Simulation summary

Ba_Al in aluminium arsenide (μi = μi(pure element) for every species) was studied in HSE06 (remark: not converged with the cell's size; not checked against measurements), where its formation energy (charge +1, Fermi level at VBM) equals 1.32 eV.

Within r²SCAN+rVV10 with HSE06 band edges, Ti_i in 3R-moly disulfide (dopant-favourable growth limit, μ_Ti − μ_Ti(elemental) = -1.96 eV) (remark: a lower state may be missing; the defect may not keep this charge in a larger cell; not checked against measurements) is found to have a formation energy (charge -1, Fermi level at VBM) of 4.54 eV and a formation energy (charge -2, Fermi level at VBM) of 6.23 eV.

H_N in alpha-trisilicon tetranitride (Wyckoff site 2a, coordination number 3 with Si ligands, mean distance 1.73 Å, optimal growth conditions for this dopant, elemental-referenced chemical potentials -0.71 eV (H) and -2.23 eV (N)) was studied in r²SCAN with HSE06 band edges (remark: an unsure finite-size correction; not checked against measurements), where its formation energy (charge -3, Fermi level at VBM) equals 18.46 eV and its formation energy (charge -4, Fermi level at VBM) equals 24.18 eV.

Au_i in α-aluminum(III) oxide (μi = μi(pure element) for every species) was studied in HSE06 (remark: a lower state may be missing; an unsure finite-size correction; the guest may have taken a host atom's site; not checked against measurements), where its formation energy (charge +5, Fermi level at VBM) equals 0.25 eV.